{"compound": "Pd1 Rb2 S2", "space_group": "Immm, orthorhombic", "method": "AM05", "volume [Å³/atom]": 26.2}
{"compound": "As7 N1 Sn4", "space_group": "R3, rhombohedral", "method": "r2SCAN+rVV10", "volume [Å³/atom]": 22.2}